hydroxyl-covered monoclinic HfO2(-111) with OH densities of 2.3 nm⁻² (terminal) and 2.3 nm⁻² (bridging), surface O atom (bonded to 2 Hf, and to Hf of the adsorbate; accepting an H bond from O; 0.7 Å below the adsorbate-free surface's top heavy atom) beside reacted HfCl4 (split into Cl3Hf (on Hf and O) and Cl (on Hf)), at a coverage of 0.76/nm² | r2SCAN on r2SCAN+rVV10 geometries (remark: other products may be lower) | Bader charge on O in the ground state: -1.30 e | O Bader charge (core-hole state, incl. hole charge): -0.80 e